Calculated properties

We ran PBEsol on HSE06 geometries on the Ir_i defect in wurtzite GaN (P6_3mc) (charge +2, spin 1/2, about Cs symmetry, nucleus: Ga with 4 N at 1.95 to 1.97 Å, 3.64 Å from the atom with the most spin) (remark: this charge is never the stable one; the isotropic part lacks core polarization) and found that its Fermi contact term for ⁶⁹Ga is 9.66 MHz and its dipolar hyperfine coupling T(⁶⁹Ga) (A∥ = A_iso + 2T) is 0.50 MHz.

We ran DD-PBE0 on HSE06 geometries on the Hf_Ga defect in zinc-blende GaP (F-43m) (charge 0, spin 1/2, about D2 symmetry, nucleus: Ga with 4 P at 2.35 to 2.36 Å, 7.74 Å from the atom with the most spin, mean of 4 alike) (remark: the isotropic part lacks core polarization) and found that its Fermi contact term for ⁶⁹Ga is 10.8 MHz and its dipolar hyperfine coupling T(⁶⁹Ga) (A∥ = A_iso + 2T) is 0.40 MHz.

We ran PBEsol on HSE06 geometries on the (Cl_O–N_O) defect complex in beta-Ga2O3 (charge +1, spin 1/2, on the O site with 3 Ga at a mean 1.91 Å and the O site with 3 Ga at a mean 1.87 Å, about C1 symmetry, nucleus: Ga with 1 N at 1.93 Å, 4 O at 1.93 to 2.12 Å and 1 Cl at 2.41 Å, 1.93 Å from the atom with the most spin) (remark: the isotropic part lacks core polarization) and found that its Fermi contact term for ⁶⁹Ga is -117 MHz and its dipolar hyperfine coupling T(⁶⁹Ga) (A∥ = A_iso + 2T) is 1.62 MHz.

When the Au_Ga defect in ZB GaAs (charge 0, spin 1, about C3v symmetry, nucleus: Ga with 4 As at 2.43 to 2.46 Å, 3.97 Å from the atom with the most spin, mean of 3 alike) is calculated with PBEsol on HSE06 geometries (remark: the ground state is unsure; sensitive to the k-mesh; rough, as it's sensitive to the k-mesh; the isotropic part lacks core polarization), the Fermi contact term for ⁶⁹Ga is 12.2 MHz and the dipolar hyperfine coupling T(⁶⁹Ga) (A∥ = A_iso + 2T) is 2.11 MHz.

When Ga on Al's site next to a vacancy of Al in wurtzite AlN (P63mc) (charge 0, spin 3/2, about Cs symmetry, nucleus: Ga with 4 N at 1.92 to 1.95 Å, part of the defect, 3.75 Å from the atom with the most spin) is calculated with r2SCAN on HSE06 geometries (remark: the isotropic part lacks core polarization; in a test radical the isotropic part was over 25% off the all-electron value), the Fermi contact term for ⁶⁹Ga is -27.9 MHz and the dipolar hyperfine coupling T(⁶⁹Ga) (A∥ = A_iso + 2T) is 1.03 MHz.